DFT results

Crystal, Space group, Case, Functional, Result
ordered InP₀.₇₅As₀.₂₅, "Amm2, orthorhombic", -, DFT (PBE), longest distance from In to its first shell of neighbours 2.650 Å
YIn2Ga9N12, P1, +3% biaxial strain in the (010) plane, DFT (PBE), longest distance from In to its first shell of neighbours 2.225 Å; strain normal to the (010) plane -2.106 %